## paraelectric lithium niobate
DFT (PBEsol) results
remark: doubtful: it includes the strain energy of another functional's geometry
enthalpy of formation: -2.68 eV per atom
lab value: LiNbO3 (R3c): formation enthalpy -1338 kJ/mol

## spherocobaltite (cobalt carbonate)
PBE+U results
enthalpy of formation: -1.68 eV per atom
lab value: formation enthalpy -713 kJ/mol, or -1.478 eV/atom (298 K)

## KScSn₂O₆ [P4/mmm, #123]
DFT (PBE) results
enthalpy of formation: -1.81 eV per atom

## LaLuAl2O6 [I-42m]
DFT (PBEsol) results
enthalpy of formation: -3.34 eV per atom

## CeAuSb₂ [P4/nmm, #129]
DFT (PBEsol) results
enthalpy of formation: -0.71 eV per atom

## KErMnO₄ [P4/nmm, #129]
PBE+U results
enthalpy of formation: -2.61 eV per atom

## BaLaSn₂O₆ [R32, #155]
DFT (PBE) results
enthalpy of formation: -2.24 eV per atom

## NbMo₂ReS₈ [P3m1, #156]
SevenNet-l3i5 (machine-learned potential) results
remark: doubtful: it includes the strain energy of another functional's geometry
enthalpy of formation: -0.74 eV per atom